First-principles data

With rev-vdW-DF2, we obtain for a free-standing 2D crystal of InS₄Tl₅ [C2/m, No. 12] (1 layer) a heat of formation of -0.39 eV atom⁻¹.

With HSE06, we obtain for Cs4Sn2Br3ClI4 [C2/m] a heat of formation of -1.44 eV atom⁻¹.

Calculations on SrAg3Al2 [P6/mmm] with PET-OMAD-S (machine-learned potential) yield a heat of formation of -0.26 eV atom⁻¹.

Calculations on MgNiSi [Pnma, No. 62] with PET-OMat-S (machine-learned potential) yield a heat of formation of -0.43 eV atom⁻¹.

Calculations on Sc6RuGe2 [P-62m] with r2SCAN yield a heat of formation of -0.70 eV atom⁻¹.

Calculations on CaFeGe2O6 [C2/c] with r2SCAN yield a heat of formation of -2.10 eV atom⁻¹.

Calculations on Br₆CdInRb [P312, No. 149] with LDA (remark: doubtful: it relaxed to a cell whose proportions differ from the given one's by over 8%) yield a heat of formation of -1.51 eV atom⁻¹.

Calculations on GaSnTe [R-3m, No. 166] with r2SCAN+rVV10 (remark: doubtful: it includes the strain energy of another functional's geometry) yield a heat of formation of -0.20 eV atom⁻¹.